DFT results

MS2 run on monoclinic Al6N4AsP [Cm] (remark: doubtful: it includes the strain energy of another functional's geometry) finished: ΔE_mix vs. Cmc21 Al3N2P and Cmc21 Al3N2As = 1.814 meV atom⁻¹
MACE-MPA-0 (machine-learned potential) run on orthorhombic PbCo3Ir3Mn3Si2 [Imm2] (remark: doubtful: the cell and its end members may not have kept one structure) finished: ΔE_mix vs. F-43m MnIrCoPb and F-43m MnIrCoSi = 7.040 meV atom⁻¹
HSE06 run on tetragonal Au4NiY5 (101) [P4/mmm], film 13.8 angstroms in thickness finished: N(E) within ~0.2 eV of EF = 0.547 states/eV per atom
r2SCAN run on rhombohedral Pd4Mo [R-3m], neutral Pd on the Mo site (Pd_Mo), 35-atom host supercell finished: average outward relaxation of the first-neighbor shell around the defect = 0.019 Å, largest displacement magnitude among host-lattice atoms = 0.071 Å
r2SCAN run on MoTlOCl4, P substituting for O in a sheet, 1 in 4 finished: total magnetization of the cell = 3 μ_B, maximum spin magnetic moment on a single atom = 0.475 μ_B
PBEsol run on cubic AlRuCrHf [F-43m] finished: incompressibility = 177 GPa
PBEsol run on tetragonal CrPdO4 (110) [I4_1md], film 6.7 angstroms in thickness finished: work function = 6.25 eV
vdW-DF-cx run on hexagonal tungsten(IV) telluride [P-6m2] finished: mean atomic volume = 25.7 Å^3/atom
r2SCAN run on cubic Pd3PtFe12 [Im-3m], neutral Pd on the Fe site (Pd_Fe), 32-atom host supercell finished: N(E) within ~0.4 eV of EF = 0.840 states/eV per atom, spin polarization around the Fermi energy = -71.15 %, total magnetization of the cell = 71.53 μ_B, maximum spin magnetic moment on a single atom = 3.118 μ_B
PBEsol run on rhombohedral BiAg3Ca4 [R-3m], neutral vacant Ca site (Va_Ca) (next to 7 Ag, 1 Bi and 6 Ca), 32-atom host supercell finished: N(E) within ~0.4 eV of EF = 0.478 states/eV per atom
r2SCAN+SOC run on orthorhombic MoNb2Ta4 [Cmmm] finished: mean atomic volume = 18.1 Å^3/atom
PBEsol run on tetragonal AlGaAu2Ba (100) [I-4m2], film 6.7 angstroms in thickness finished: γ_surf = 0.89 J/m2
r2SCAN run on hexagonal IrLa2Ge3 [P6/mmm], Ba dopant on a La site (Ba_La) (next to 12 Ge), substituted fraction x = 1/8 finished: N(E) within ~0.4 eV of EF = 0.426 states/eV per atom
PBEsol+U run on triclinic silver pyrotungstate [P-1], Co dopant on an Ag site (Co_Ag) (site 1 of 2), substituted fraction x = 1/8 (remark: doubtful: the moment doesn't fit the electron count, so bands are partly filled on this k-mesh) finished: theoretical largest spacing between adjacent energy levels near the Fermi level = 1.382 eV, theoretical HOMO-LUMO gap = 0.000 eV
optB88-vdW run on Sr3CuSn3 [P-1], neutral H interstitial, 28-atom cell finished: N(E) within ~0.4 eV of EF = 0.394 states/eV per atom
PBEsol run on orthorhombic NiPt3La3 (100) [Imm2], film 4.0 angstroms in thickness finished: γ_surf = 1.11 J/m2